Simulation summary

the reaction CHCCHCHCC* → CCCHCHCC* + H* on Mo(110) was studied in RPBE//rev-vdW-DF2 (remark: not checked against measurements), where its ΔE$_{rxn}$ (species adsorbed separately) equals 0.09 eV.